{"formula": "ReSTe", "sg": "R3m", "xc": "r2SCAN+D3(BJ)", "lattice constant a [Å]": 3.279, "lattice constant c [Å]": 19.94, "density [g/cm³]": 9.281, "average nearest-neighbor distance [Å]": 2.494, "minimum distance from Re to its nearest neighbors [Å]": 2.357, "longest Re–neighbour distance in the first coordination sphere [Å]": 2.357}
{"formula": "Ca6N2PAs", "sg": "P4/mmm", "xc": "DFT-PBEsol", "lattice constant a [Å]": 4.690, "lattice constant c [Å]": 9.380, "density [g/cm³]": 3.013, "average nearest-neighbor distance [Å]": 2.536}
{"formula": "MoRuN2", "sg": "P63/mmc", "xc": "DFT-PBEsol", "lattice constant a [Å]": 2.850, "lattice constant c [Å]": 11.06, "density [g/cm³]": 9.607, "average nearest-neighbor distance [Å]": 2.129}
{"formula": "Sr2RuO2S2", "sg": "Imm2", "case": "+1% uniaxial strain parallel to [001]", "xc": "DFT-PBE", "lattice constant a [Å]": 3.867, "unit-cell edge length b [Å]": 4.604, "lattice constant c [Å]": 14.66, "density [g/cm³]": 4.739, "average nearest-neighbor distance [Å]": 2.326, "minimum distance from O to its nearest neighbors [Å]": 1.934}
{"formula": "Co22TlC6", "sg": "Fm-3m", "xc": "DFT-PBE", "lattice constant a [Å]": 10.43}
{"formula": "Mo2CoNiP2", "sg": "P-62m", "case": "under biaxial strain of -1% in the (0001) plane", "xc": "DFT-PBE", "lattice constant a [Å]": 5.750, "lattice constant c [Å]": 7.631, "density [g/cm³]": 8.469, "average nearest-neighbor distance [Å]": 2.267, "minimum distance from P to its nearest neighbors [Å]": 2.172, "longest P–neighbour distance in the first coordination sphere [Å]": 2.438}
{"formula": "ZnSiO3 (zinc metasilicate)", "sg": "R32", "xc": "DFT-PBE", "lattice constant a [Å]": 4.970, "lattice constant c [Å]": 12.90, "density [g/cm³]": 5.109, "average nearest-neighbor distance [Å]": 1.853, "minimum distance from Si to its nearest neighbors [Å]": 1.803, "longest Si–neighbour distance in the first coordination sphere [Å]": 1.862, "measured": "ZnSiO3 (ilmenite, R-3): density 5.253 g/cm³ (X-ray density, powder X-ray diffraction)"}
{"formula": "VReO4", "sg": "Cmcm", "xc": "PBE+U", "lattice constant a [Å]": 5.710, "unit-cell edge length b [Å]": 13.71, "lattice constant c [Å]": 6.681}
{"formula": "HfSiO4 (hafnium silicate)", "sg": "Cmmm", "case": "under biaxial strain of +2.4% in the (100) plane", "xc": "DFT-PBE", "lattice constant a [Å]": 6.288, "unit-cell edge length b [Å]": 6.721, "lattice constant c [Å]": 3.043, "density [g/cm³]": 6.988, "average nearest-neighbor distance [Å]": 1.872, "minimum distance from Si to its nearest neighbors [Å]": 1.767, "measured": "unstrained HfSiO4 (zircon type (hafnon), I41/amd): density 6.95 g/cm³ (synthetic)"}
{"formula": "Ta6CN2", "sg": "P312", "xc": "DFT-PBEsol", "lattice constant a [Å]": 5.295, "lattice constant c [Å]": 4.900, "density [g/cm³]": 15.71, "average nearest-neighbor distance [Å]": 2.149}
{"formula": "ordered Ta0.25Nb0.75N", "sg": "R-3m", "xc": "DFT-r2SCAN", "lattice constant a [Å]": 3.121, "lattice constant c [Å]": 30.48, "density [g/cm³]": 9.990, "average nearest-neighbor distance [Å]": 2.193, "minimum distance from N to its nearest neighbors [Å]": 2.174, "longest N–neighbour distance in the first coordination sphere [Å]": 2.237}
{"formula": "ScZnAlO4", "sg": "R3m", "case": "+1.5% biaxial strain in the (0001) plane", "xc": "DFT (LDA)", "lattice constant a [Å]": 3.237, "lattice constant c [Å]": 24.71, "density [g/cm³]": 4.474, "average nearest-neighbor distance [Å]": 1.910, "minimum distance from Zn to its nearest neighbors [Å]": 1.926, "longest Zn–neighbour distance in the first coordination sphere [Å]": 1.972}